Computed values

pristine Mo(110), surface Mo atom (bonded to 10 Mo, and to O of the adsorbate; 0.1 Å above the adsorbate-free surface's top heavy atom) beside reacted WOCl4 (split into Cl3OW (on Mo) and Cl (on Mo)), at a coverage of 0.89/nm² by PBEsol ΔSCF on r²SCAN+rVV10 geometries (remark: its lab check passed, but had no case like this; other products may be lower) → Mo 3d5/2 BE (vs. EF, one-point calibration to experiment) 227.92 eV, ΔEB(Mo 3d5/2) relative to the substrate line 0.02 eV
monoclinic HfO2(010) between Mo(110) electrodes, Mo atom (bonded to 1 O at 2.23 Å and 10 Mo at 2.65 to 3.26 Å; 3.1 Å from the defect's centre; in the electrode's outer plane) at H on O's site (1.8 Å into the monoclinic HfO2(010) from the electrode's outer plane) in a stack by r²SCAN ΔSCF (remark: atoms' shifts narrowly missed their lab check; one small model of the interface; atoms move off their sites) → Fermi-level-referenced Mo 3d5/2 binding energy (calibrated with one measured line) 228.04 eV, Mo 3d BE shift vs. the mean BE inside the defect-free electrode -0.09 eV